Within r2SCAN+rVV10, Pb substituting for Hf (site 2 of 2) in Hf3Ti2N5 [I4/mmm] (1 in 15) (remark: doubtful: it includes the strain energy of another functional's geometry) is found to have an energy of substitution of 8.01 eV.

Within GGA-PBEsol, gold incorporated on the zinc sublattice (Au_Zn) in Hg3 S2 Se2 Zn1 [Cmm2] (site fraction 1/4) is found to have an energy of substitution of 2.01 eV.

Within HSE06 hybrid DFT, gold incorporated on the indium sublattice (Au_In) in D019 Ti3In [P6_3/mmc] (site fraction 1/6) is found to have an energy of substitution of 0.34 eV.

Within r2SCAN meta-GGA, indium incorporated on the gallium sublattice (In_Ga) in Cd1 Ga1 N1 O1 [Pca2_1] (site fraction 1/8) is found to have an energy of substitution of 1.35 eV.

Zr substituting for Ta in TaMoAs4 [Cm] (1 in 6) was studied in BEEF-vdW, where its energy of substitution equals -0.97 eV.

Gallium incorporated on the germanium sublattice (Ga_Ge) in Ge1 Ti3 [Pm-3n] (site fraction 1/8) was studied in r2SCAN meta-GGA, where its energy of substitution equals 0.42 eV.

Within GGA-PBEsol, platinum incorporated on the silicon sublattice (Pt_Si) in ThSi2-type yttrium disilicide (site fraction 1/20) is found to have an energy of substitution of -2.86 eV.

Within PET-OMat-S (machine-learned potential), gallium incorporated on the platinum sublattice (Ga_Pt) (next to 4 Au and 8 Pt) in Au1 In1 Pt6 [P4/mmm] (site fraction 1/24) is found to have an energy of substitution of -1.19 eV.

Within vdW-DF3-opt2, indium incorporated on the lead sublattice (In_Pb) (next to 4 S and 2 Se) in Pb1 S1 Se1 Sn1 [P2/m] (site fraction 1/8) (remark: doubtful: it includes the strain energy of another functional's geometry) is found to have an energy of substitution of 0.40 eV.

Platinum incorporated on the palladium sublattice (Pt_Pd) (site 1 of 2) in In1 Pd2 [Pnma] (site fraction 1/16) was studied in r2SCAN meta-GGA, where its energy of substitution equals 0.10 eV.

Within HSE06+D3(BJ), arsenic incorporated on the selenium sublattice (As_Se) (site 6 of 8) in Se8 Sn2 Ti1 V1 [P1] (site fraction 1/16) (remark: doubtful: it includes the strain energy of another functional's geometry) is found to have an energy of substitution of 1.21 eV.

Mg substituting for Tl in Tl2Pd3Se4 [Fmmm] (1 in 8) was studied in optPBE-vdW, where its energy of substitution equals 0.52 eV.

Indium incorporated on the niobium sublattice (In_Nb) in Cs2 F5 Nb1 O1 Rb1 [I4mm] (site fraction 1/4) was studied in HSE06 hybrid DFT (remark: doubtful: a missing or small moment may come from starting with too little spin, or none), where its energy of substitution equals 1.14 eV.

Within r2SCAN meta-GGA, zinc incorporated on the germanium sublattice (Zn_Ge) (4-fold site) in Ge2 Pt2 Y1 [Cmme] (site fraction 1/12) is found to have an energy of substitution of -0.34 eV.

Selenium incorporated on the zinc sublattice (Se_Zn) in stannite-type copper zinc tin sulfide (site fraction 1/4) was studied in r2SCAN meta-GGA, where its energy of substitution equals 3.68 eV.

Within HSE06 hybrid DFT, tin incorporated on the indium sublattice (Sn_In) (site 2 of 2) in In2 N7 Sc2 Y3 [Imm2] (site fraction 1/4) (remark: doubtful: it includes the strain energy of another functional's geometry) is found to have an energy of substitution of 0.71 eV.